Calculated properties

learned potential, on a structure that it relaxed and DFT didn't predicts that the (101) surface plane of HfFeSi (space group Pnma, orthorhombic) has an adsorption energy of CO predicted by a machine-learned interatomic potential on its own optimized structure, with no DFT optimization of -2.44 eV. learned potential, on a structure that it relaxed and DFT didn't gives the (110) surface plane of Pd2Cu3 (space group P4/mmm, tetragonal) an adsorption energy of CO predicted by a machine-learned interatomic potential on its own optimized structure, with no DFT optimization of -1.37 eV. learned potential, on a structure that it relaxed and DFT didn't predicts that the (001) surface plane of Zr2AlSi (space group Amm2, orthorhombic) (slab: large) has an adsorption energy of CO predicted by a machine-learned interatomic potential on its own optimized structure, with no DFT optimization of -1.87 eV. learned potential, on a structure that it relaxed and DFT didn't gives the (0001) surface of BaPt2Al (space group P63/mmc) an adsorption energy of CO predicted by a machine-learned interatomic potential on its own optimized structure, with no DFT optimization of -1.04 eV.